Computed values

When chalcopyrite magnesium silicon phosphide (+3% biaxial strain in the (001) plane) is calculated with LDA, the electron band mass is 0.36 m_0.